First-principles data

[DFT-PBEsol] Nb4CN2 (No. 139), (001) biaxial strain, ε = +1.5%: DOS within ~0.2 eV of EF = 0.478 states/eV per atom
[DFT-r2SCAN] LiBaPrTeO6 (No. 216) (remark: doubtful): DOS within ~0.2 eV of EF = 0.769 states/eV per atom, spin polarization near the Fermi level = 100 %, largest atomic spin magnetic moment = 1.999 μB
[DFT-PBEsol] TiTaCoAl3 (No. 38), +2.25% (010) biaxial strain, out-of-plane dimension fixed: DOS within ~0.2 eV of EF = 0.480 states/eV per atom, strain energy = 13.45 meV atom⁻¹, average in-plane stress (σxx + σyy)/2 (tensile > 0) = 6.621 GPa
[DFT-r2SCAN] MnFeSe2 (No. 115): DOS within ~0.2 eV of EF = 0.431 states/eV per atom, avg. Fermi velocity vF = 3.982 10⁵ m/s, spin polarization near the Fermi level = 10.92 %, largest atomic spin magnetic moment = 2.694 μB